Computed values

formula; space group; case; functional; remark; result
GeTe; Pnma; 600 K; r²SCAN+rVV10; -; "median group velocity of heat-carrying phonons along the direction of lowest thermal conductivity 0.89 km/s; median lifetime of the phonons responsible for heat conduction along the hardest heat-flow direction 6.7 ps"
V8C7; P4332; -; DFT (r2SCAN); -; "phonon cutoff frequency 816 cm^-1; phonon band centre 452 cm^-1; Debye temperature from the mean lattice vibrational frequency 867 K; maximum phonon gap 163 cm^-1; phonon zero-point energy EZP 84.0 meV per atom; cv at 298 K 0.515 J/g·K"
CuSbAs2; I-42d; hole transport; r²SCAN + spin-orbit coupling; The undoped crystal's own electrons and holes change the coefficient by 10 μV/K or more up to 10²⁰ per cm³ at 300 K, up to 10²⁰ at 600 K and up to 10²¹ at 900 K, and the second set's often at heavier doping and lower temperature too. Those values hang on the overlap, and on giving electrons and holes the same relaxation time. r2SCAN can close a real gap. HSE06 gives these bands no gap; "600 K Seebeck coefficient when doped to 1e+18 carriers per cubic centimeter 0 μV/K; 600 K Seebeck coefficient when doped to 1e+19 carriers per cubic centimeter 2 μV/K; 600 K Seebeck coefficient when doped to 1e+20 carriers per cubic centimeter 18 μV/K; 600 K Seebeck coefficient when doped to 1e+21 carriers per cubic centimeter 53 μV/K"
Cs2SiS3; C2/m; 300 K; r²SCAN+rVV10; -; "third-order anharmonic force in classically sampled thermal configurations as a percent of the harmonic force 20; percent 4-phonon contribution to τ⁻¹ of heat-carrying phonons 26; percent of lattice heat conduction due to interband phonon tunneling 20"
LaTiTaO6; C2; electrons; HSE06 + spin-orbit coupling; The electrons are so heavy that they may hop rather than move in bands, which the calculation assumes; "900 K Seebeck coefficient when doped to 1e+18 carriers per cubic centimeter -836 μV/K; 900 K Seebeck coefficient when doped to 1e+19 carriers per cubic centimeter -638 μV/K; 900 K Seebeck coefficient when doped to 1e+20 carriers per cubic centimeter -439 μV/K; 900 K Seebeck coefficient when doped to 1e+21 carriers per cubic centimeter -242 μV/K"
Cs2SeCl6; Fm-3m; -; r²SCAN+rVV10 and r²SCAN; -; "electron Fröhlich coupling constant 2.67; polaron binding energy E_pol (electron) 67 meV; polaron-renormalized electron effective mass 1.0 mₑ; mean longitudinal optical phonon energy 24 meV"
NbS2Br2; C2/m; 600 K; r²SCAN+rVV10; -; "κL,a 2.8 W/m-K; lattice thermal conductivity along the b axis 3.8 W/m-K; LTC along the c-axis 0.80 W/m-K"
LaTeCl; P4/nmm; negative charge carriers (e⁻); HSE06 + spin-orbit coupling; -; "900 K Seebeck coefficient when doped to 1e+18 carriers per cubic centimeter -487 μV/K; 900 K Seebeck coefficient when doped to 1e+19 carriers per cubic centimeter -323 μV/K; 900 K Seebeck coefficient when doped to 1e+20 carriers per cubic centimeter -143 μV/K"